Computed values

Task: estimate the r²SCAN result for a neutral As vacancy (next to 4 B) in InB5P3As3 (space group Cm) (36-atom cell).
Answer: near-Fermi-level density of states (DOS, window half-width ≈ 0.4 eV) 0.160 states/eV per atom

Task: estimate the optB88-vdW result for a substitutional Hg impurity at the Au site (HgAu) in Pd<sub>3</sub>AuBi<sub>6</sub>Sb<sub>2</sub> (space group No. 148) (substitution level 1/4).
Answer: near-Fermi-level density of states (DOS, window half-width ≈ 0.4 eV) 0.443 states/eV per atom

Task: estimate the BEEF-vdW result for GeCr<sub>2</sub>VSe<sub>2</sub>S<sub>4</sub> (space group No. 1).
Answer: near-Fermi-level density of states (DOS, window half-width ≈ 0.4 eV) 0.401 states/eV per atom, DOS spin polarization near E<sub>F</sub> 61.30 % and largest single-site spin moment (m<sub>max</sub>) 2.822 μ_B

Task: estimate the DFT-LDA result for HfAu<sub>2</sub>Al (space group No. 225).
Answer: near-Fermi-level density of states (DOS, window half-width ≈ 0.4 eV) 0.307 states/eV per atom

Q: What does r²SCAN give for a neutral Sn vacancy defect (VSn) in Sr<sub>2</sub>Zn<sub>6</sub>Sn<sub>3</sub> (space group No. 157) (supercell size: 33 atoms)?
A: The near-Fermi-level density of states (DOS, window half-width ≈ 0.4 eV) is 0.287 states/eV per atom.

Task: estimate the r²SCAN result for a substitutional Sb impurity at the Fe site (SbFe) in iron monoboride (FeB) (space group No. 63) (substitution level 1/12).
Answer: near-Fermi-level density of states (DOS, window half-width ≈ 0.4 eV) 0.515 states/eV per atom, DOS spin polarization near E<sub>F</sub> -39.05 %, net spin magnetic moment per cell 19.45 μ_B and largest single-site spin moment (m<sub>max</sub>) 2.208 μ_B

Task: estimate the r²SCAN result for a substitutional Hg impurity at the Al site (HgAl) (site 1 of 4) in CuAl<sub>3</sub> (space group No. 166) (substitution level 1/24).
Answer: near-Fermi-level density of states (DOS, window half-width ≈ 0.4 eV) 0.346 states/eV per atom

Task: estimate the DFT-LDA result for Hf2Ta2S3Se5 (space group Pm).
Answer: near-Fermi-level density of states (DOS, window half-width ≈ 0.4 eV) 0.367 states/eV per atom

Task: estimate the r²SCAN+SOC result for Pd<sub>6</sub>AuIn<sub>8</sub> (space group No. 148).
Answer: near-Fermi-level density of states (DOS, window half-width ≈ 0.4 eV) 0.337 states/eV per atom

Task: estimate the GGA-PBEsol result for a neutral Cu-on-Al antisite in CuGaAl (space group P4/nmm) (24-atom cell).
Answer: near-Fermi-level density of states (DOS, window half-width ≈ 0.4 eV) 0.309 states/eV per atom

Task: estimate the AM05 result for filled β-Mn-type Mo<sub>3</sub>Ni<sub>2</sub>N (remark: doubtful: the average over energy may be far from the value at the Fermi level itself, and can even change the other way).
Answer: near-Fermi-level density of states (DOS, window half-width ≈ 0.4 eV) 0.648 states/eV per atom

Task: estimate the SCAN+rVV10 result for a neutral Ag vacancy in Ca2RhAgN (space group P4/mmm) (30-atom cell).
Answer: near-Fermi-level density of states (DOS, window half-width ≈ 0.4 eV) 0.373 states/eV per atom

Q: What does r²SCAN+rVV10 give for SnHfNb<sub>2</sub>S<sub>8</sub> (space group No. 10)?
A: The near-Fermi-level density of states (DOS, window half-width ≈ 0.4 eV) is 0.415 states/eV per atom.

Q: What does vdW-DF3-opt2 give for SrPdAu<sub>4</sub> (space group No. 187) (remark: doubtful)?
A: The near-Fermi-level density of states (DOS, window half-width ≈ 0.4 eV) is 0.268 states/eV per atom.

Q: What does HSE give for a neutral N vacancy defect (VN) in Sr<sub>3</sub>FeN<sub>3</sub> (space group No. 176) (supercell size: 28 atoms)?
A: The near-Fermi-level density of states (DOS, window half-width ≈ 0.4 eV) is 0.132 states/eV per atom, the DOS spin polarization near E<sub>F</sub> is -16.05 %, the net spin magnetic moment per cell is 0.962 μ_B and the largest single-site spin moment (m<sub>max</sub>) is 2.847 μ_B.

Q: What does r²SCAN give for Sr<sub>2</sub>AuZn<sub>4</sub>Ge<sub>3</sub> (space group No. 21)?
A: The near-Fermi-level density of states (DOS, window half-width ≈ 0.4 eV) is 0.286 states/eV per atom.